- ordered Ta<sub>0.5</sub>Nb<sub>1.5</sub>NiSi<sub>2</sub> in No. 8: PET-OMat-S (machine-learned potential) formation energy -0.68 eV/atom
- LaAs in No. 221: PBEsol formation energy -1.22 eV/atom [experiment: LaAs (NaCl structure, Fm-3m): formation enthalpy = -73 kcal/mol]
- Pt<sub>6</sub>MnZn<sub>5</sub> in No. 71: PBEsol (remark: not the ground state) formation energy -0.53 eV/atom
- ordered Rb<sub>0.5</sub>K<sub>0.5</sub>P<sub>3</sub> in No. 125: r²SCAN formation energy 0.01 eV/atom
- CrV<sub>2</sub>Si<sub>6</sub> in No. 21: PET-OMat-S (machine-learned potential) formation energy -0.43 eV/atom
- IrPt in Pm-3m: RPA@r2SCAN (remark: doubtful: it includes the strain energy of another functional's geometry) formation energy 0.39 eV/atom
- LaYTa2O8 in I-4: r²SCAN formation energy -3.55 eV/atom
- ordered ZnTe<sub>0.25</sub>S<sub>0.25</sub>Se<sub>0.5</sub> in No. 1: PBEsol formation energy -0.61 eV/atom
- CrCoPt6 in P4mm: HSE06 (remark: doubtful: it includes the strain energy of another functional's geometry) formation energy -0.36 eV/atom
- MnAlSb<sub>2</sub>O<sub>8</sub> in No. 65: PBEsol formation energy -1.89 eV/atom
- ordered Hf<sub>3</sub>Zr<sub>0.5</sub>Ti<sub>0.5</sub>N in No. 123: HSE06 formation energy -0.71 eV/atom
- Ir<sub>6</sub>Hf<sub>3</sub>LuY<sub>2</sub> in No. 71: PBEsol formation energy -0.82 eV/atom
- Al2NP in Cm: PET-OMat-S (machine-learned potential) formation energy -0.84 eV/atom
- Hg<sub>3</sub>BeS<sub>4</sub> in No. 215: PBEsol formation energy -0.36 eV/atom
- ordered Cd<sub>0.8</sub>Zn<sub>0.2</sub>Se<sub>0.2</sub>Te<sub>0.8</sub> in No. 8: MS-PBEl (remark: doubtful: it includes the strain energy of another functional's geometry) formation energy -0.46 eV/atom
- Al<sub>2</sub>Au<sub>3</sub>Sr in No. 191: SevenNet-0 (machine-learned potential) formation energy -0.61 eV/atom
- ordered In<sub>0.75</sub>Ga<sub>0.25</sub>N in No. 156: LDA formation energy -0.30 eV/atom
- Ni<sub>3</sub>Rh in No. 59: PBEsol formation energy 0.04 eV/atom
- Pt<sub>2</sub>ScGe in No. 63: HSE06 formation energy -1.17 eV/atom
- GaHgSbS in No. 160: PBEsol+D3(BJ) formation energy -0.33 eV/atom
- Nb<sub>2</sub>TiSi<sub>2</sub> in No. 127: PET-OMat-S (machine-learned potential) formation energy -0.74 eV/atom
- Co<sub>7</sub>Ir<sub>5</sub> in No. 156: HSE06 (remark: not the ground state; doubtful: it includes the strain energy of another functional's geometry) formation energy -0.04 eV/atom
- Co<sub>3</sub>Sc<sub>2</sub>Si in No. 194: optB88-vdW (remark: doubtful: it includes the strain energy of another functional's geometry) formation energy -0.65 eV/atom
- Ag<sub>6</sub>Au<sub>2</sub>P in No. 71: PBEsol formation energy 0.04 eV/atom